Simulation summary

Within r²SCAN+rVV10, an Al(111) [Fm-3m]/W5Si3(110) [I4/mcm] junction is found to have a work of separation of 3.45 J/m², a shortest distance across of 2.61 Å and a contact potential of -0.648 eV.
a VN(100) [Fm-3m]/TiN(100) [Fm-3m] junction was studied in r²SCAN+rVV10, where its work of separation equals 3.63 J/m², its shortest distance across equals 2.05 Å and its contact potential equals 0.856 eV.